Calculated properties

According to LAK, dolomite-type MgB2SnO6 has an energy of formation of -2.60 eV/atom.